Formula  Symmetry  Case  Functional  Remark  m_e* [m_e]  measured
Au2Se  Pn-3m  -  TM  -  0.34  -
C2H7N3S2  P-1  -  rVV10  -  1.65  -
PdSi3P4  I-42m  -  r²SCAN  -  0.44  -
B8 magnesium telluride  -  +1% uniaxial strain along [1-100], other dimensions held  LDA  -  0.26  -
CH4N2S  Pmc21  -  PBEsol+D3  -  2.25  -
C6H8N3S5Re  P-1  -  r2SCAN+D3(BJ)  -  3.21  -
PbH3Br  Cmc21  -  r2SCAN-L  -  0.42  -
LuBiC3N6  R3  +2% biaxial strain in the (0001) plane  HSE06  -  1.31  -
TeSe3O  P1  -  r²SCAN  -  0.89  -
Pt3PdS8  R-3m  -  LDA  -  0.34  -
AlPO2Se2  P1  -  MS-PBEl  -  0.87  -
CaAg2S2  P-3m1  at 5 GPa  HSE06  -  0.22  -
MgGeO3 (magnesium metagermanate)  P21/m  -  r²SCAN  -  0.39  -
GeS2 (germanium disulphide)  Ibam  -  r²SCAN  -  0.62  -
BaNaBiS3  P21/m  on the lattice of BaAgBiS3  PBEsol  -  0.30  -
SrCaFeN2  C2/m  -2.25% uniaxial strain along [100], other dimensions held  PBEsol  doubtful  3.18  -
Pb7S2SeTe4  R3m  -  PBEsol  doubtful  0.12  -
PdGa2F8  C2/m  -  rev-vdW-DF2  doubtful  4.65  -
Sc6WO12  R-3  +1.2% biaxial strain in the (0001) plane  PBEsol  doubtful  4.44  -
AlBN2  Pmm2  at 8 GPa  LDA  -  0.57  -
WSe2 (tungsten(IV) selenide)  P-6m2  +1.5% biaxial strain in the (0001) plane  GFN1-xTB (tight binding)  doubtful: it relaxed to a cell whose proportions differ from the given one's by over 8%  0.71  -
LaBi2O4Cl  P4/mmm  +1% biaxial strain in the (001) plane, other dimensions held  HSE06  -  0.30  -
triple perovskite barium nickel niobate  -  -2.25% uniaxial strain along [11-20], other dimensions held  PBEsol  doubtful  0.99  -
RuCuC5N6O  I4mm  -  LAK  doubtful  5.22  -
Li2HgSiSe3Te  P1  P1 order with 50% unlike pairs  r²SCAN  -  0.19  -
C4H8N2O2Se  P-1  -1.5% uniaxial strain along [010]  r2SCAN+rVV10  doubtful  3.86  -
Mg3Zn2S2Te3  Imm2  -  BEEF-vdW  -  0.19  -
BeHgGeSe4  I-4  -  PBEsol  -  0.11  -
C2H8N4O3  P21/c  at 1 GPa  r2SCAN+D3(BJ)  doubtful  2.36  -
C8H4N2Se2  P21/c  -  optPBE-vdW  doubtful  4.42  -
CI5NS2  P-1  -  LDA  doubtful  3.61  -
brookite titanium(IV) oxide  Pbca  +0.75% uniaxial strain along [100]  r²SCAN  -  1.32  unstrained TiO2 (anatase, I41/amd): electron mass = 1 m_e (approximate)